PBEsol run on BaAl2Si2(101) surface (#139), 8.0 Å film finished: DOS near E_F (about ±0.2 eV) = 0.309 states/eV per atom
r2SCAN run on SrPtAl2Si (Fmm2) finished: lattice constant a = 5.982 Å, b-axis length = 5.983 Å, cell length c = 10.96 Å, density = 6.173 g cm⁻³, mean NN distance = 2.635 Å, mean nearest-neighbour (NN) distance of aluminum for a coordination number of 8 = 2.791 Å
HSE06 run on Co4Pt5Zn (P4/mmm), (110) surface, 7.6 Å film (remark: doubtful: the cells may be in different spin or electronic states, so their differences needn't come from the stated change) finished: magnetization M = 1.09 Bohr magnetons per atom
r2SCAN run on Ru5Ir (P-62m), (10-10) surface, 16.2 Å film finished: surface energy = 3.69 J/m^2
r2SCAN+SOC run on Nb2CN (#156), neutral point defect V_Nb (site 2 of 4), 32-atom cell finished: DOS near E_F (about ±0.4 eV) = 0.315 states/eV per atom
PBEsol run on VCr4Al (#216), neutral point defect Va_V, 24-atom cell, from the pure elements finished: formation energy E_f = 4.86 eV
rVV10 run on ZnHg2S3 (#1) finished: cell volume per atom = 23.0 Å³ per atom
r2SCAN+D3(BJ) run on HfSn2S5Se (Cm) finished: hole eff. mass (directional harmonic avg.) = 0.694 mₑ, mixing energy relative to Hf3S5Se and Sn3S5Se in the Cm structure = 30.33 meV atom⁻¹
r2SCAN run on SrCaSn (#157), neutral point defect V_Sn (next to 6 Ca and 3 Sr), 27-atom cell finished: average displacement of first-nearest-neighbor atoms away from the defect site = 0.007 Å, maximum host-atom displacement = 0.077 Å
MACE-MPA-0 (machine-learned potential) run on Mg2IrSi2 (#127), neutral point defect Si_Mg, 40-atom cell, from the pure elements finished: formation energy E_f = 0.36 eV
r2SCAN run on SrPt2O6 (P-31m) finished: DOS near E_F (about ±0.4 eV) = 0.762 states/eV per atom
r2SCAN run on Sr3Si2As4(001) surface (#15), 12.4 Å film finished: mean NN distance = 2.596 Å, film thickness (nucleus to nucleus) = 9.666 Å, minimum atomic pair distance r_min = 2.264 Å